Calculated properties

1. β-Sn3N4 (P63/m): DFT-LDA average volume per atom 15.9 A^3/atom
2. Ba2OCl2 (Ibam): r2SCAN meta-GGA average volume per atom 29.1 A^3/atom